First-principles data

Calculations on Cs2NaYCl6 (Fm-3m) with PBE0 yield a magnetic moment of 0.00 Bohr magnetons per atom.

With PBE, we obtain for U9Si2C8 (I4/mmm, tetragonal) a magnetic moment of 0.08 Bohr magnetons per atom.

With r²SCAN+D4, we obtain for Se6Br4 (C2/m, monoclinic) a magnetic moment of 0.00 Bohr magnetons per atom.

Experimentally, Ni1.5FeTi0.5O4 (alloy, spinel, Fd-3m) has a saturation moment per atom of 0.207 μB (from measurements above 20 K). Calculations on Ni3Fe2TiO8 (R-3m, rhombohedral) with r²SCAN yield a magnetic moment of 0.29 Bohr magnetons per atom.

Calculations on Mn3Pd4Sn (I4/mmm, tetragonal) with r²SCAN yield a magnetic moment of 0.00 Bohr magnetons per atom.

With r²SCAN+rVV10, we obtain for ZrCl3 (Pnna) a magnetic moment of 0.25 Bohr magnetons per atom.

With PBE, we obtain for PbAuF8 (C2/m, monoclinic) a magnetic moment of 0.00 Bohr magnetons per atom.

Calculations on Ca4Mg3In (Im-3m, cubic) with r²SCAN yield a magnetic moment of 0.00 Bohr magnetons per atom.